Calculated properties

VSiTe3 (space group P-1) | r²SCAN+rVV10 | states at Fermi level with spin-orbit coupling: 0.37 per eV per atom
monoclinic Ge4 Ta3 Zr2 (space group P21/c, no. 14) | DFT-r2SCAN | states at Fermi level with spin-orbit coupling: 0.34 per eV per atom
monoclinic As1 Hf2 Rh1 (space group P21/m, no. 11) | DFT-r2SCAN | states at Fermi level with spin-orbit coupling: 0.59 per eV per atom
tetragonal Al1 Hf1 Sc1 (space group I4mm, no. 107) | DFT-r2SCAN | states at Fermi level with spin-orbit coupling: 0.69 per eV per atom | cohesive energy with spin-orbit coupling: 4.83 eV/atom
orthorhombic Ga2 Hf3 Ta1 (space group Fmm2, no. 42) | DFT-r2SCAN | states at Fermi level with spin-orbit coupling: 0.63 per eV per atom
orthorhombic Mg1 Te2 Y1 (space group Amm2, no. 38) | r²SCAN+rVV10 | states at Fermi level with spin-orbit coupling: 0.15 per eV per atom
tetragonal Ca2 Ge3 Rh4 Sb1 (space group P-4m2, no. 115) | DFT-r2SCAN | states at Fermi level with spin-orbit coupling: 0.46 per eV per atom
tetragonal Ni4 Pt8 Y1 (space group I4/mmm, no. 139) | DFT-r2SCAN | states at Fermi level with spin-orbit coupling: 0.99 per eV per atom | cohesive energy with spin-orbit coupling: 5.23 eV/atom